DFT results

r2SCAN run on m-HfO2, Sc_Hf–Sc_Hf pair, net charge 0 e finished: Bader charge of O (one atom 3.0 Å from the defect's centre, the higher in value of 2 sorts there) = -1.30 e, Bader charge of O (one atom 3.1 Å from the defect's centre) = -0.74 e, Bader charge of O (one atom 3.2 Å from the defect's centre) = -1.30 e, Bader charge of Hf (one atom 3.4 Å from the defect's centre) = 2.64 e, Bader charge of O (one atom 3.8 Å from the defect's centre) = -1.34 e, Bader charge of O (one atom 3.9 Å from the defect's centre) = -1.35 e
PBEsol run on Ruddlesden-Popper Sr4Ti3O10 with 2 Ba for Sr in 2 formula units, lowest arrangement found, stress-free, space group Cm, the ideal Ruddlesden-Popper cell's axes a ≤ b (remark: not checked against measurements; functionals disagree on whether it's polar; the cell is polar, so this may be a frozen ferroelectric's response; includes local shifts around the defects) finished: ionic polarization from formal charges = 4.0 μC/cm²
DD-PBE0 on HSE06 geometries run on alpha-quartz SiO2, Hf_Si–Zr_Si pair, charge +1, spin 1/2, about C1 symmetry, nucleus: Si with 4 O at 1.61 Å, 4.21 Å from the atom with the most spin finished: net spin on the atom (in its Voronoi cell) = 0.000 electrons
HSE06 run on α-Al2O3 [R-3c], N on O's site next to a vacancy of O, net spin 1 μB at charge +2 and 0 μB at charge +1, in a metastable form at charge +1 finished: transition level above valence band (+2/+1) = 2.00 eV, transition level below conduction band (+2/+1) = 6.12 eV
PBEsol on rescaled r2SCAN geometries (VASP) run on BP [F-43m, cubic], Sn_B at the (111) CTB, rotation twin, q = +1 (remark: not checked against measurements; uncertain by about 0.005 eV from the potential step across the fault) finished: segregation energy (on the site nearest the fault plane, negative if bound, from the side of the polar fault on which the guest's energy is lower) = -0.143 eV
B3LYP-D4/C-PCM run on eighth intermediate in the aqueous cleavage of the Si-N bond of SiF2-NH in the ring SiF2NH(SiH2NH)3 (a cluster model of silicon nitride) by water (helped by H3PO4), 3 further explicit waters, etchant at 1 mol/L, associative path; at this point: adduct finished: Si-N distance (bond to the leaving group) = 1.862 Å, Si-O distance (new bond) = 1.681 Å, angle between the new bond and the bond to the leaving group = 112 degrees
r2SCAN run on TiSi2 [Cmcm, orthorhombic], vacancy-mediated niobium diffusion, Ti-site substitution plus Ti vacancy, a < c < b cell convention (remark: this method missed its lab check; an upper bound) finished: activation energy of diffusion at a fixed vacancy concentration = 5.37 eV
RPBE on rescaled r2SCAN geometries run on Cu2Al3 [P-3m1, trigonal], freestanding nanowire (growth direction [10-10], diameter 0.48 nm), 9 atoms per unit cell, composition Al5Cu4 (remark: not checked against measurements; partly reconstructed from the ideal cut) finished: excess energy over the bulk crystal (0 K, surplus atoms referred to Cu metal) = 0.889 eV/atom, excess energy per nominal surface area (0 K, surplus atoms referred to Cu metal) = 1.14 J/m²